MnPtCu2 (I4/mmm), (100) surface, 5.5 Å film by PBEsol+DMFT -> largest long-lived d-shell local moment in the paramagnetic state 4.048 μ_B, largest instantaneous d-electron local moment 4.114 μ_B
V$_{5}$Se$_{4}$ (I4/m) by PBEsol+DMFT -> largest long-lived d-shell local moment in the paramagnetic state 0.376 μ_B, largest instantaneous d-electron local moment 1.937 μ_B
BaNiAuP(101) surface (P4/nmm), 7.3 Å slab by PBEsol+DMFT -> largest long-lived d-shell local moment in the paramagnetic state 0.114 μ_B, largest instantaneous d-electron local moment 0.977 μ_B, quasiparticle mass enhancement 1.194
Co$_{2}$NiB (I$\bar{4}$) by PBEsol+DMFT -> largest long-lived d-shell local moment in the paramagnetic state 0.703 μ_B, largest instantaneous d-electron local moment 1.570 μ_B, quasiparticle mass enhancement 1.908